Calculated properties

| crystal | space group | system | method | vacuum work function [eV] |
|---|---|---|---|---|
| CaY8 | I4/mmm | (110) surface, 15.0 Å film | r²SCAN+SOC | 2.76 |